When monoclinic BaCaHgAs₂ (#12) is calculated with r²SCAN+rVV10, the V/N is 32.5 Å³/atom.
When rhombohedral SmCd₃ (#166) is calculated with r²SCAN, the ΔE_f is -0.30 eV per atom.
We ran r²SCAN on beta-Nb₂C (#162) and found that its ΔE_f is -0.57 eV per atom. In experiments on Nb2C (β), the formation enthalpy is -195 kJ/mol (298.15 K).
When rhombohedral Rb₄NiO₃ (#146) is calculated with r²SCAN, the maximum local moment m_max is 1.38 μB, the saturation magnetisation μ_0M_s is 0.13 T and the energy of the lowest non-ferromagnetic order relative to the ferromagnetic state is 1 meV per magnetic atom.